Simulation summary

Ti₆PdPt (space group Pm3̄), (110) in-plane biaxial strain of +0.75%
functional: PET-OMat-S (machine-learned potential)
lowest optical phonon at the zone centre (negative if imaginary): 119.4 cm⁻¹

Zn3Sn2SiP6 (space group C2)
functional: PET-OMat-S (machine-learned potential)
lowest optical phonon at the zone centre (negative if imaginary): 80.31 cm⁻¹

BeHg2Zn2Se5 (space group I-4m2), +2.4% uniaxial strain along [100]
functional: hybrid DFT (HSE06)
lowest optical phonon at the zone centre (negative if imaginary): 27.18 cm⁻¹

Ga₄BAs₅ (space group R3m)
functional: MACE-MPA-0 (machine-learned potential)
lowest optical phonon at the zone centre (negative if imaginary): 43.98 cm⁻¹